DFT results

Q: What does GGA-PBEsol give for the (110) surface of AlCoRhTi (P4mm) (4.2 Å film)?
A: The surface energy σ is 1.98 J/m2.

Q: What does GGA-PBE give for the (11-20) surface of Ga5N2P2As (R3m) (5.4 Å film) (remark: doubtful: it includes the strain energy of another functional's geometry)?
A: The surface energy σ is 0.45 J/m2.

Task: estimate the PBE+D3 result for the (11-20) surface of pilsenite (Bi4Te3) (R-3m) (4.4 Å film) (remark: doubtful: it includes the strain energy of another functional's geometry).
Answer: surface energy σ 0.47 J/m2

Task: estimate the SevenNet-0 (machine-learned potential) result for the (010) surface of CoNiGeSi (Pmc21) (5.8 Å film).
Answer: surface energy σ 1.68 J/m2

Q: What does r²SCAN give for the (110) surface of AlCuNiAg (P4mm) (4.1 Å film) (remark: doubtful: it includes the strain energy of another functional's geometry)?
A: The surface energy σ is 1.43 J/m2.

Q: What does GGA-PBE give for the (110) surface of Pd3Fe (Pmmm) (6.7 Å film)?
A: The surface energy σ is 1.43 J/m2.

Task: estimate the GGA-PBE result for the (110) surface of rock-salt barium telluride (17.5 Å film).
Answer: surface energy σ 0.50 J/m2

Task: estimate the PET-OMAD-S (machine-learned potential) result for the (100) surface of C16 CuAl2 (12.0 Å film).
Answer: surface energy σ 1.47 J/m2

Q: What does GGA-PBE give for the (10-10) surface of HfWN2 (P-3m1) (10.1 Å film) (remark: doubtful: it includes the strain energy of another functional's geometry)?
A: The surface energy σ is 0.12 J/m2.

Q: What does r²SCAN give for the (001) surface of rock-salt ZrN (Fm-3m) (4.6 Å film)?
A: The surface energy σ is 1.59 J/m2.

Task: estimate the PBE+D4 result for the (100) surface of AgKSb2S4 (C2) (10.2 Å film) (remark: doubtful: it includes the strain energy of another functional's geometry).
Answer: surface energy σ 0.26 J/m2

Q: What does GGA-PBE give for the (110) surface of chalcopyrite copper aluminum disulfide (I-42d) (9.4 Å film)?
A: The surface energy σ is 0.49 J/m2.

Q: What does PET-MAD-S 1.6+D3(BJ) (machine-learned potential) give for the (0001) surface of β-silicon nitride (5.8 Å film)?
A: The surface energy σ is 3.12 J/m2.
In experiments on Si3N4 (phase not stated), the mean surface energy is 1.8 J/m² (clean powder).

Q: What does GGA-PBE give for the (110) surface of rock-salt AgCl (Fm-3m) (11.9 Å film)?
A: The surface energy σ is 0.26 J/m2.

Task: estimate the GGA-PBE result for the (11-20) surface of wurtzite cadmium sulfide (P6_3mc) (6.2 Å film) (remark: doubtful: it includes the strain energy of another functional's geometry).
Answer: surface energy σ 0.43 J/m2

Task: estimate the r²SCAN result for the (111) surface of Al (Fm-3m) (11.7 Å film).
Answer: surface energy σ 0.97 J/m2
In the lab, Al (Fm-3m) shows a mean surface energy of 1.1 J/m² (300 K, approximate).

Q: What does LDA give for the (11-20) surface of scandium aluminate (R3c) (7.7 Å film) (remark: doubtful: it includes the strain energy of another functional's geometry)?
A: The surface energy σ is 2.02 J/m2.

Q: What does GGA-PBE give for the (100) surface of CuSrBaO3 (C2/m) (13.0 Å film)?
A: The surface energy σ is 0.42 J/m2.

Q: What does SevenNet-l3i5 (machine-learned potential) give for the (001) surface of CdO (Fm-3m) (11.7 Å film)?
A: The surface energy σ is 0.52 J/m2.
When CdO (Fm-3m) is measured, the mean surface energy is 0.5 J/m² (rough surface enthalpy from heat of dissolution of powder, heat of solution calorimetry).

Task: estimate the PET-OMAD-S (machine-learned potential) result for the (11-20) surface of ordered Mg0.2Hg0.2Zn0.6S (R3m) (5.8 Å film).
Answer: surface energy σ 0.46 J/m2

Task: estimate the AM05 result for the (11-20) surface of NbZrN2 (P-6m2) (7.6 Å film) (remark: doubtful: it includes the strain energy of another functional's geometry).
Answer: surface energy σ 2.78 J/m2

Q: What does PET-OMat-S (machine-learned potential) give for the (100) surface of ordered RuGe0.5Si0.5 (P2_1) (14.4 Å film)?
A: The surface energy σ is 1.79 J/m2.

Q: What does r²SCAN give for the (100) surface of PdPtGeSi (Pmn2_1) (3.6 Å film)?
A: The surface energy σ is 1.06 J/m2.

Q: What does rVV10 give for the (100) surface of B27 titanium monosilicide (9.8 Å film) (remark: doubtful: it includes the strain energy of another functional's geometry)?
A: The surface energy σ is 2.47 J/m2.

Task: estimate the GGA-PBE result for the (110) surface of molybdenum tetraboride (Immm) (5.1 Å film) (remark: doubtful: it includes the strain energy of another functional's geometry).
Answer: surface energy σ 1.99 J/m2

Task: estimate the r²SCAN result for the (001) surface of Fe2CoNi (Cmcm) (8.1 Å film) (remark: doubtful: it includes the strain energy of another functional's geometry).
Answer: surface energy σ 2.16 J/m2

Q: What does GGA-PBE give for the (11-20) surface of InHg (R-3m) (9.3 Å film)?
A: The surface energy σ is 0.25 J/m2.

Task: estimate the MACE-MPA-0 (machine-learned potential) result for the (110) surface of ordered Zr0.5Ti0.5N (P4/mmm) (8.9 Å film).
Answer: surface energy σ 1.27 J/m2

Task: estimate the SevenNet-0 (machine-learned potential) result for the (001) surface of HfZrO4 (P21/c) (5.3 Å film).
Answer: surface energy σ 1.13 J/m2

Q: What does LDA give for the (110) surface of NbHfC2 (P4/mmm) (6.8 Å film) (remark: doubtful: it includes the strain energy of another functional's geometry)?
A: The surface energy σ is 1.89 J/m2.

Q: What does PET-OMat-S (machine-learned potential) give for the (101) surface of barium manganese arsenide (I4/mmm) (3.7 Å film) (remark: not the ground state)?
A: The surface energy σ is 0.86 J/m2.

Q: What does GGA-PBE give for the (110) surface of NiW (P4/mmm) (11.2 Å film) (remark: doubtful: it includes the strain energy of another functional's geometry)?
A: The surface energy σ is 2.71 J/m2.